Computed values

Crystal & Space group & Method & Average Bader volume per Ca atom [Å^3] & Average Bader volume per Ni atom [Å^3] & Average Bader volume per Cu atom [Å^3] & Average Bader volume per Ge atom [Å^3] \\
\hline
Ca$_{2}$NiCu$_{3}$Ge$_{4}$ & P-4m2 & r²SCAN & 13.5 & 15.2 & 15.7 & 20.2 \\